DFT results

Compound & Symmetry & Case & Method & Remark & Result \\
\hline
Mg4Rh2Ag3 & P-3m1 & (10-10) surface, 11.5 Å film & DFT (LDA) & - & work function Φ 4.0 eV \\
K$_{2}$Na$_{2}$HgAs$_{2}$ & R-3m & (11-20) surface plane, 8.0 Å thick film & HISS & - & computed minimum direct band gap 1.078 eV \\
Cs2PoAt6 & Fm-3m & (111) surface, 6.9 Å film & HISS & - & computed energy gap 2.4 eV \\
MnPtSe$_{4}$ & C2/m & sheet, 2 monolayers & DFT (LDA) & not the ground state & work function Φ 5.4 eV \\
Ti2Sn & P63/mmc & Lu substituting for Ti (11-fold site), 25% Lu & HSE12s & - & near-Fermi-level density of states (DOS, window half-width ≈ 0.4 eV) 0.713 states/eV per atom \\
Sc7NiBr12 & R-3 & neutral Br vacancy (site 2 of 2), 40-atom cell, from the pure elements & r2SCAN+rVV10 & doubtful: it includes the strain energy of another functional's geometry & defect formation energy 4.2 eV \\
Ni$_{7}$Li$_{5}$ & Pmm2 & - & PBEsol+DMFT & - & max. long-lived d moment (PM state) 0.264 μ_B; largest instantaneous d-shell moment m$_{inst}$ 0.997 μ_B; quasiparticle mass enhancement 2.055 \\
BaMnZnF$_{6}$ & P312 & neutral Xe at an interstitial site (Xe$_{i}$), 27-atom simulation cell, with respect to the elemental phases & DFT-PBEsol & - & defect formation energy 2.0 eV \\